compound  case  method  remark  total electron-impact ionization cross section at 12 eV [Å²]  total electron-impact ionization cross section at 15 eV [Å²]  total electron-impact ionization cross section at 20 eV [Å²]  total electron-impact ionization cross section at 30 eV [Å²]  total electron-impact ionization cross section at 50 eV [Å²]  total electron-impact ionization cross section at 70 eV [Å²]
gaseous c-C3H6  name: cyclopropane  binary-encounter-Bethe (BEB) theory on Hartree-Fock orbitals with an ωB97M-V threshold  not checked against measurements  0.243  1.02  2.63  5.21  7.38  7.84
gaseous BS  name: boron monosulfide  binary-encounter-Bethe (BEB) theory on Hartree-Fock orbitals with an ωB97M-V threshold  not checked against measurements  0.181  1.09  2.53  4.21  5.32  5.38
gaseous B(vinyl)Cl2  name: dichloro(vinyl)borane  binary-encounter-Bethe (BEB) theory on Hartree-Fock orbitals with an ωB97M-V threshold  not checked against measurements  0.162  1.29  4.05  8.09  11.5  12.1
gaseous SiF(NCO)  name: fluoro(isocyanato)silicon  binary-encounter-Bethe (BEB) theory on Hartree-Fock orbitals with an ωB97M-V threshold  not checked against measurements  0.246  0.838  2.01  4.36  6.61  7.36
gaseous SbCl3(OH2)  name: aquatrichloroantimony  binary-encounter-Bethe (BEB) theory on Hartree-Fock orbitals with an ωB97M-V threshold  not checked against measurements  0.274  1.89  5.53  10.5  14.5  15.2
gaseous C2H  name: ethynyl radical  binary-encounter-Bethe (BEB) theory on Hartree-Fock orbitals with an ωB97M-V threshold  not checked against measurements  0.0440  0.568  1.40  2.65  3.69  3.91
gaseous SF5Br  name: bromopentafluorosulfur  binary-encounter-Bethe (BEB) theory on Hartree-Fock orbitals with an ωB97M-V threshold  not checked against measurements  0.0905  0.777  2.00  4.95  8.32  9.67
gaseous NbO(OMe)3  name: trimethoxooxoniobium  binary-encounter-Bethe (BEB) theory on Hartree-Fock orbitals with an ωB97M-V threshold  not checked against measurements; Hartree-Fock's electronic state may differ from DFT's  0.152  1.27  4.42  10.0  15.3  17.1
gaseous HfF3(NH2)  name: amidotrifluorohafnium  binary-encounter-Bethe (BEB) theory on Hartree-Fock orbitals with an ωB97M-V threshold  not checked against measurements; Hartree-Fock's electronic state may differ from DFT's  0.141  0.444  1.50  4.09  6.76  7.91
gaseous RuHF3  name: trifluorohydridoruthenium  binary-encounter-Bethe (BEB) theory on Hartree-Fock orbitals with an ωB97M-V threshold  not checked against measurements; Hartree-Fock's electronic state may differ from DFT's; a ground state's spin is unsure  0.117  0.451  1.35  3.72  6.16  7.16
gaseous Ge(NCO)4  name: tetrakis(isocyanato)germane  binary-encounter-Bethe (BEB) theory on Hartree-Fock orbitals with an ωB97M-V threshold  not checked against measurements  0.0636  0.904  3.25  8.77  14.5  16.6
gaseous IrO2(OH)  name: hydroxodioxoiridium  binary-encounter-Bethe (BEB) theory on Hartree-Fock orbitals with an ωB97M-V threshold  not checked against measurements; its ionization threshold is unsure; Hartree-Fock's electronic state may differ from DFT's  0.0852  0.439  1.80  4.49  7.12  8.07